r2SCAN+rVV10 gives rhombohedral thallium cerium yttrium selenide (Tl4CeY3Se8) (space group R-3m, no. 166) a field gradient Vzz (Y) of 1.08 ×10²¹ V/m² and a field gradient's asymmetry (Y) of 0.50.
r2SCAN predicts that rhombohedral platinum scandium oxide (PtSc6O12) (space group R-3, no. 148) has a site moments (Pt) of 0.58 μB.
r2SCAN predicts that Hf3MnCo2 (space group P4/mmm) (remark: metallic, and in good metals electrons carry most of the heat) has a bulk over shear modulus of 2.00, a longitudinal sound speed of 4.59 km/s, a transverse sound speed of 2.52 km/s, a mean sound speed of 2.80 km/s, a Debye temperature of 333 K and a minimum lattice thermal conductivity of 0.85 W/(m K).
r2SCAN gives tetragonal LaCr2Si2C (space group P4/mmm, no. 123) a quadrupole coupling size (Cr) of 15.5 MHz, a highest NQR line (Cr) of 7.75 MHz, a field gradient Vzz (Si) of 2.66 ×10²¹ V/m², a field gradient's asymmetry (Si) of 0.00, a field gradient Vzz (C) of 2.27 ×10²¹ V/m² and a field gradient's asymmetry (C) of 0.00.
r2SCAN+U predicts that monoclinic copper indium fluoride (CuInF5) (space group C2/c, no. 15) has an energy of formation of -2.4 eV per atom.
r2SCAN gives orthorhombic La2Mg3Ag9 intermetallic (space group C222, no. 21) a volume of 21 Å³ per atom.
r2SCAN shifted to the HSE06 gap gives RbLi2(OH)3 (space group P21/m) a refractive index at 589 nm (along b) of 1.54, a refractive index at 589 nm (perpendicular to the ab plane) of 1.56 and a refractive index at 589 nm (along a) of 1.57.
r2SCAN predicts that monoclinic Fe3Pd2Pt2 intermetallic (space group C2/m, no. 12) has a resistivity times mean free path along worst axis of 16.1 ×10⁻¹⁶ Ω m² and a spin polarisation of current of 53 %.
r2SCAN predicts that tetragonal Zr6CuAl intermetallic (space group I4/mmm, no. 139) has an interband ε2 (3 eV) of 14 and an interband ε2 (5 eV) of 9.1.
r2SCAN gives monoclinic La4RhSn2 intermetallic (space group P21/m, no. 11) a field gradient Vzz (Rh) of 23.4 ×10²¹ V/m² and a field gradient's asymmetry (Rh) of 0.43.
r2SCAN predicts that tetragonal Li5Au2Tl intermetallic (space group I4/mmm, no. 139) has a mean Bader charge (Li) of 0.86 e, a mean Bader charge (Au) of -1.25 e and a mean Bader charge (Tl) of -1.77 e.
r2SCAN+U gives triclinic protactinium plutonium vanadium oxide (PaPuV2O8) (space group P1, no. 1) an energy of formation of -3.2 eV per atom.
r2SCAN gives Na3Cr2NpSe6 (space group C2/m) a magnetisation of 0.43 T.
HSE06 gives orthorhombic cesium thallium copper iodide (CsTlCu2I4) (space group I222, no. 23) a calculated band gap of 3.8 eV.
r2SCAN predicts that tetragonal ZrFePd6 intermetallic (space group P4/mmm, no. 123) has a net moment of 0.6 μB per atom.
r2SCAN gives monoclinic Th2Os2Ge2C (space group C2/m, no. 12) a nearest neighbours (Os–C) of 1.89 Å, a nearest neighbours (Os–Ge) of 2.50 Å and a nearest neighbours (Th–C) of 2.76 Å.
r2SCAN gives orthorhombic strontium yttrium aluminum oxide (SrYAl3O7) (space group Cmm2, no. 35) a gap slope with pressure of 31.6 meV/GPa, a calculated gap slope with log volume of -3.73 eV, a calculated least direct gap slope with log volume of -3.67 eV and a hydrostatic bulk modulus of 118 GPa.
r2SCAN+rVV10 predicts that monoclinic LiTl3Sb2Se6 (space group C2/m, no. 12) has an energy of formation of -0.5 eV per atom.
r2SCAN+rVV10 gives monoclinic RbPaOBr4 (space group C2/m, no. 12) an electron mass (along b) of 12 m_e.
r2SCAN+rVV10 predicts that triclinic C16H16N2O5Zn (space group P-1, no. 2) has a hole mass (at 4° from [101]) of 14 m_e and a hole mass (at 11° from the normal to the ac plane) of 37 m_e.
r2SCAN predicts that orthorhombic LaZrIn2 intermetallic (space group Pmmm, no. 47) has an energy of formation of -0.5 eV per atom.
r2SCAN predicts that hexagonal YbNiAl intermetallic (space group P-62m, no. 189) has a unscreened plasma energy of free electrons of 3.15 eV, a least unscreened plasma energy over polarisations of 2.62 eV, a lowest plasmon of 15.33 eV, a plasmonic quality −ε1/ε2 at 633 nm of 0.31, a sunlight absorbed by an opaque piece of 36 % and a daylight through a 10 nm film of 27 %.
r2SCAN predicts that the 119Sn Mössbauer spectrum of Mg8Ga2Sn (space group C2/m) has an isomer shift against CaSnO3 or SnO2 (Sn) of 2.00 mm/s, a quadrupole splitting (Sn) of -0.43 mm/s, a field gradient Vzz (Sn) of 5.04 ×10²¹ V/m² and a field gradient's asymmetry (Sn) of 0.33.
r2SCAN+U predicts that cubic lutetium nickel oxide (LuNi7O12) (space group Im-3, no. 204) has an electrons per atom (filled shells, Lu 5d) of 1.1, a band centre from the Fermi level (filled shells, Lu 5d) of -3.85 eV, an electrons per atom (filled shells, Lu 4f) of 14, a band centre from the Fermi level (filled shells, Lu 4f) of -3.36 eV, an electrons per atom (filled shells, Ni 3d) of 8.0 and a band centre from the Fermi level (filled shells, Ni 3d) of -4.00 eV.